Calculated properties

DLPNO-CCSD(T)/CBS//B3LYP-D4 plus ωB97M-V/SMD solvation run on aqueous SiH3-Br + HF2⁻ reaction (Si-Br bond broken), 3 additional explicit water molecules, 1 M etchant, associative mechanism (remark: this method missed its lab check; no saddle was found, so a constrained structure stands in for it; in ωB97M-V/SMD it lies below a neighboring minimum, so is no barrier from that side) finished: Gibbs energy of activation Δ‡G for TS1 measured from the isolated reactants (formation of the Si-F bond, 25 °C) = 23.8 kJ/mol
HSE06 hybrid DFT run on near-interface H interstitial in HfO2/Si(001), 0.3 Å into the Si from interface 1, the upper (001) face of Si against HfO2, bonded to 1 O at charge +1, bonded to 2 Hf at charge -1 (remark: one site in one model; this method missed its lab check) finished: a_iso (29Si, atom with the most spin, q = 0) = -112.1 MHz
r2SCAN meta-GGA run on near-interface oxygen vacancy in a-Al2O3/a-InGaZnO4, 5.1 Å from interface 1 in a-Al2O3, coordinated by 4 Al (remark: one site in one model; one charge is only metastable; a nearby site is lower; a lower state of another sort isn't counted; a lower structure may be missing; the same calculation in HSE06 missed its lab check) finished: (+2/+1) charge transition level above the a-InGaZnO4 VBM = 2.64 eV, (+2/0) charge transition level above the a-InGaZnO4 VBM = 2.57 eV
LAK on r2SCAN geometries run on amorphous InGaZnO4, Ga atom (bonded to 5 O; 3.92 Å from the defect) at an O vacancy holding one H (charge -1; as H on metal; the missing O was bonded to 2 Ga and 1 Zn; nearest metals Ga at 1.6 Å, Zn at 1.6 Å, Ga at 1.9 Å, Zn at 3.6 Å and Ga at 3.8 Å) (remark: such values missed their lab check; a learned potential made the glass; metals trap two of the electrons, and in HSE06 such forms are almost never as stable as charge +1; includes a lasting rearrangement of the glass) finished: quadrupole interaction constant C_Q of the ⁷¹Ga nucleus = -16.3 MHz
ωB97X-D3(BJ) run on gaseous RhO(OH)⁺, doublet, cation of: hydroxooxorhodium finished: harmonic vibrational wavenumber (mode 1 of 6, in increasing order) = 163 cm-1, harmonic vibrational wavenumber (mode 2 of 6, in increasing order) = 457 cm-1, harmonic vibrational wavenumber (mode 3 of 6, in increasing order) = 751 cm-1, harmonic vibrational wavenumber (mode 4 of 6, in increasing order) = 774 cm-1, harmonic vibrational wavenumber (mode 5 of 6, in increasing order) = 1023 cm-1, harmonic vibrational wavenumber (mode 6 of 6, in increasing order) = 3744 cm-1
rev-vdW-DF2 run on the reaction TaCl5(g) + 13/2 SiHCl3(g) → TaSi2(s) + 9/2 SiCl4(g) + 13/2 HCl(g) (remark: this method missed its lab check, putting depositions too far uphill) finished: ZPE-uncorrected reaction energy (electronic energies only) = 3.69 eV, ΔG at 200 °C with each gas at 1 bar = 1.89 eV, ΔG at 300 °C with each gas at 1 bar = 1.54 eV, ΔG at 400 °C with each gas at 1 bar = 1.19 eV
r2SCAN+rVV10 run on otherwise H-covered Si(110), reaction SiH3CH3(g) → SiH3* + CH3* (dissociative adsorption) at two bonded surface atoms (bare Si and bare Si), 1.25 nm² cell finished: d(Si–Si) at the TS (bond formed) = 2.78 Å, transition-state interatomic distance of the C–Si bond made in the reaction = 2.09 Å, TS bond length of the Si–C bond that is cleaved = 2.14 Å, lower-bound estimate of the transition structure's imaginary frequency = 415 cm-1
r2SCAN+rVV10 run on lone Pd atom on free-standing graphene with a N–O alternately co-doped double vacancy (4 rim atoms substituted) (remark: this method missed its lab check; may not be converged) finished: energy at the penetration transition state, referenced to the free atom = -1.58 eV, formation energy of the pass-through transition state, referenced to bulk Pd = 2.86 eV, energy of the penetration transition state referenced to the adatom on the pristine sheet = -0.06 eV
scalar-relativistic MP2 run on an isolated pair of neutral S and Ca atoms, lowest electronic state found, head-on collision, by centre-of-mass energy (remark: not checked against measurements) finished: minimum approach distance at an energy of 1 eV = 1.766 Å, minimum approach distance at an energy of 3 eV = 1.685 Å, minimum approach distance at an energy of 10 eV = 1.504 Å, minimum approach distance at an energy of 100 eV = 0.954 Å, minimum approach distance at an energy of 300 eV = 0.701 Å, minimum approach distance at an energy of 1000 eV = 0.4493 Å
HSE06-D3//r2SCAN+rVV10 run on Si(nPr)Cl3 adsorbed on Si0.5Ge0.5(100)-(2×1), with one H on each dimer atom, molecular adsorption, coverage 0.82 nm⁻² (remark: not checked against measurements; one random arrangement of the alloy) finished: adsorption energy (negative if bound) = -0.58 eV
r2SCAN+rVV10 run on (2×2)-O/Ru(0001) (0.25 ML, hcp hollow), surface Ru atom (bonded to H and 9 Ru; 1.2 Å below the adsorbate-free surface's top heavy atom; one of 2 alike) beside reacted SiH3 (split into SiH2 (on O and Ru) and H (on Ru)), at a coverage of 0.99/nm² (remark: other products may be lower) finished: Ru–H bond length = 1.93 Å, shortest Ru–Ru bond length = 2.54 Å, longest Ru-Ru bond distance = 2.73 Å
HSE06 hybrid DFT run on Al_In with added H near the a-Al2O3/a-In3GaZn2O8 interface, within non-crystalline In3GaZn2O8, 6.6 Å from interface no. 1 (remark: one site in one model) finished: total spin moment in charge state +3 = 0.00 μB
B3LYP-D4/C-PCM with no outer waters run on aqueous [As(C4H3O6)(OH)3]⁻, octahedral, singlet, ligand bound by 2 alcohol O and 1 carboxyl O, protonated at carboxyl O; ligand, in any protonation state: L-tartrate finished: length of the O–H bond to the most positive H atom = 0.972 Å, zero-point energy = 325.4 kJ/mol, coordination number of the As center = 6
HSE06 hybrid DFT run on Al2O3-covered Al0.25Ga0.75N(0001), N atom (bonded to 1 Al at 1.91 Å and 3 Ga at 1.95 to 2.11 Å; 3.1 Å from the defect's centre; 6.2 Å into the Al0.25Ga0.75N from the interface at the N face (000-1) of Al0.25Ga0.75N) at an N vacancy (charge -1; 6.1 Å into the Al0.25Ga0.75N from the interface at the N face (000-1) of Al0.25Ga0.75N) in a stack (remark: one small model of the interface; the glass has partly ordered) finished: IAO partial charge on N in the ground state = -0.89 e
r2SCAN on r2SCAN+rVV10 geometries run on a-Ga2O3, one He atom (remark: not checked against measurements; a learned potential made the glass) finished: binding energy at the deepest site in the host (free gas as zero, negative if bound, median across 5 cells) = 0.17 eV
ωB97M-V with measured sublimation enthalpies run on the reaction IrH(CO)4(g) + 9/2 H2O2(g) → Ir(s) + 4 CO2(g) + 5 H2O(g) (remark: this method missed its lab check) finished: 298 K reaction enthalpy = -16.24 eV
optB88-vdW//rev-vdW-DF2 run on Ti(CH3CH(CH3)OH)(NH)* → Ti(NH)* + CH3CH(CH3)OH* on the N/Ti-terminated TiN(100) surface (remark: the same calculation in rev-vdW-DF2 missed its lab check) finished: activation energy (Ea) relative to the adsorbed reactant state = 0.91 eV
HSE06 + transition-state theory with a kT/h prefactor run on an N dangling bond (backed by two Si and one Ga) near the interface of Si3N4 on the polar faces of GaN, 1.5 Å into the amorphous Si3N4 from interface 1, the Ga face, (0001), of GaN against Si3N4, total charge 0, reaction: N-H → bare N + H on a nearby anion (remark: one path at one site in one model; not checked against measurements) finished: log10(k_forward [s⁻¹]), ZPE included, at 125 °C = 9.6, log10(k_forward [s⁻¹]), ZPE included, at 400 °C = 11.2, log10 of the reverse-reaction rate per second with zero-point vibrational energy correction, 125 °C = 11.0, log10 of the reverse-reaction rate per second with zero-point vibrational energy correction, 400 °C = 12.0
DFT (PBEsol) run on diplatinum silicide in I4/mmm, Pt-Si divacancy (remark: the same calculation in r2SCAN missed its lab check on diffusion in compounds) finished: in-plane migration energy Em (⊥ c) = 0.92 eV, activation energy for diffusion in the basal plane (formation + migration), stoichiometric crystal at 300 °C = 3.52 eV, in-plane (basal) migration barrier Em (reference: lowest metastable intermediate on the path) = 0.69 eV
r2SCAN meta-GGA run on amorphous Ga-Zn-O with Ga:Zn = 5:1, Ga atom (neighbours O at 1.85, 1.86 and 1.88 Å; H at 1.69 and 1.76 Å; nearest metal Ga at 2.86 Å; 1.64 Å from the defect) at an O vacancy holding two H (charge 0; as two H on metals; the missing O was bonded to 3 Ga; nearest metals Ga at 1.6 Å, Ga at 2.0 Å, Ga at 2.1 Å, Ga at 3.5 Å and Ga at 3.5 Å) (remark: such values missed their lab check; a learned potential made the glass) finished: quadrupole interaction constant C_Q of the ⁷¹Ga nucleus = -11.1 MHz, ηQ = 0.55
ωB97X-D3(BJ) run on gas-phase reaction Si(CH3)3(NHSi(CH3)3) + Si(O)(OSiH3)3 → Si(CH2)(CH3)2(NHSi(CH3)3) + Si(OH)(OSiH3)3, second reactant: a molecular model of a non-bridging oxygen, which is an Si-O radical; surface modeled: silica finished: d(O–H) of the new bond in the second product = 0.96 Å, Mayer bond order of the new O-H bond in the second product = 0.93, reaction-site O charge in product 2 (Hirshfeld partitioning) = -0.31 e
r2SCAN with a full core hole run on amorphous In-Ga-Zn-O (In:Ga:Zn = 3:1:2), O atom (neighbours Zn at 1.91 Å (which has 4 O), Zn at 1.96 Å (4 O), In at 2.21 Å (6 O), In at 2.37 Å (6 O)), quenched structure 2, no defects, broadening of 1 eV, energy axis shifted so the ZnO peak matches experiment (remark: such values missed their lab check; a learned potential made the glass) finished: leading-edge position of the O K-edge XAS at σ_abs = 0.25 Mb = 531.93 eV, intensity-weighted mean energy of the O K-edge absorption (528–548 eV) = 538.27 eV, X-ray absorption peak energy Ep (O K edge, 1st of 3 peaks) = 533.8 eV, O K-edge absorption peak energy (2nd of 3 peaks) = 537.1 eV, hν at O K-edge XAS peak 3 of 3 = 544.8 eV
HSE06 hybrid DFT run on •N≡Ga2Al center near the Si3N4 interface with polar Al0.25Ga0.75N surfaces, Si3N4 on N-face Al0.25Ga0.75N(000-1), 1.1 Å into Al0.25Ga0.75N from interface 2, Fermi energy at the Al0.25Ga0.75N valence band edge, with respect to H2 molecules (remark: one site in one model; not checked against measurements) finished: E^f (q = 0), H-passivated site as reference = 2.61 eV, E^f (q = -1), H-passivated site as reference = 4.13 eV
r2SCAN (VASP) run on aluminum in Fm-3m, Ga on Al's site at the intrinsic stacking fault on (111) (remark: not checked against measurements) finished: segregation energy at the site closest to the fault plane (negative = bound) = -0.030 eV